According to LDA, a Te_{As} center (site 2 of 6) in In6GaAs6Sb (Cm, #8) (1 out of 18) has a calculated gap between filled and empty levels of 0.000 eV. According to HSE06, the (010) face of CaMg2Rh (Pnma, #62) (11.7 Å thick) has a work function of 3.26 eV. At the HISS level, the (010) surface of Ag2Al (P21/m) (7.5 Å film) (remark: doubtful: it includes the strain energy of another functional's geometry) shows a surface energy of 1.01 J/m². At the HSE06 level, Ta3NbCr3 (P-6m2, #187) shows a density of states within about 0.4 eV of the Fermi level of 0.556 states/eV per atom and an energy of mixing from Ta4Cr3 and Nb4Cr3 in the P6/mmm structure of -0.920 meV/atom. At the PBEsol level, LiCeCu2P2 (P-3m1) shows a volume of 15.0 Å³ per atom. According to PET-OMat-S (machine-learned potential), CdZn3S3Te (Imm2, #44) has a bulk modulus of 55 GPa. At the MS0 level, the (100) face of CaPdMnGe2 (I-4m2, #119) (8.3 Å thick) (remark: doubtful: it includes the strain energy of another functional's geometry) shows a surface energy of 1.23 J/m². According to r²SCAN, the (110) face of CsKSiH6 (F-43m, #216) (11.4 Å thick) has an electron affinity of 1.76 eV. According to LDA, Cu3Au5In (Imm2) has a density of states within about 0.4 eV of the Fermi level of 0.319 states/eV per atom. At the LDA level, YSc6Se7S (P1, #1) (dopants on nearby sites) (remark: doubtful: it includes the strain energy of another functional's geometry) shows an interaction energy of the pair (negative for attraction) of 0.277 eV. According to LDA, a Cd_{Li} center in Li2CuAs (P-3m1, #164) (1 out of 36) (remark: doubtful: it includes the strain energy of another functional's geometry) has a substitution energy of 1.82 eV. According to MACE-MPA-0 (machine-learned potential), Mn5FePt2Ni8 (P-1, #2) has a shear modulus (Hill average) of 76.34 GPa, a Young's modulus (Hill average) of 197.0 GPa, a highest zone-centre vibration of the computed cell of 255.6 cm⁻¹, an energy of mixing from Fe3PtNi4 and Mn3PtNi4 in the C2/m structure of 0.260 meV/atom, a Poisson's ratio (Hill average) of 0.290 and a longitudinal speed of sound in a polycrystal of 5.093 km/s. In the lab, B2O3 (phase not stated) shows a mean surface energy of 0.096 J/m² (solid). According to GAM, the (010) face of β-B2O3 (Cmc2_1, #36) (4.6 Å thick) (remark: doubtful: it includes the strain energy of another functional's geometry) has a surface energy of 0.33 J/m². According to HSE06, an Y_{V} center in Cu3Au-type VPt3 (1 out of 8) (remark: doubtful) has a net spin moment of the cell of 7.865 μB. According to HSE06, Ga substituting for Ta in L12 TaCo3 (Pm-3m) (1 in 8) (remark: doubtful: it includes the strain energy of another functional's geometry) has a substitution energy of 0.85 eV. At the PBEsol level, a Si_{Ge}× center in HfGe2SiO8 (C2/m, #12) (24-atom supercell, referenced to the pure elements) shows a defect formation energy of -2.61 eV. At the PBEsol level, ScCoFeGe2 (I-4m2, #119) shows a density of states within about 0.2 eV of the Fermi level of 0.611 states/eV per atom, a shear modulus (Hill average) of 67.08 GPa, a Young's modulus (Hill average) of 175.4 GPa, an elastic constant C11 of 221.1 GPa, an elastic constant C12 of 112.4 GPa and an elastic constant C13 of 112.2 GPa. At the HSE06 level, the (11-20) surface of SrMgCu2Ga2 (P-3m1) (8.5 Å film) shows a work function of 3.61 eV. According to PBEsol, the (010) surface of LaIrIn2 (Cmcm) (5.1 Å film) has a density of states within about 0.2 eV of the Fermi level of 0.936 states/eV per atom. At the LDA level, a Pt_{Si} center in B20 RuSi (1 out of 16) (remark: doubtful: it includes the strain energy of another functional's geometry) shows a substitution energy of 2.96 eV. According to HSE06, Cu4AlGa2BS8 (C2, #5) has a density of 4.051 g/cm³, a mean distance to the nearest neighbour of 2.170 Å, a lattice constant a of 7.451 Å, a lattice constant b of 10.14 Å, a lattice constant c of 7.466 Å and a β of the conventional cell of 90.14 °. According to PBEsol, the (110) face of Mn2FePdNi2 (P4mm, #99) (7.7 Å thick) has a surface energy of 2.09 J/m². According to HSE12, a (10-10)-oriented film of Na3Ba3AsSb2 (thickness ≈ 7 Å, indices referred to the ordered cell) has a calculated band gap of 0.87 eV. At the HSE06 level, a Pb_{Ca}× center in Sr2CaPbS4 (P2/m, #10) (32-atom host supercell) shows a calculated widest gap near the Fermi level of 3.095 eV and a calculated gap between filled and empty levels of 3.095 eV.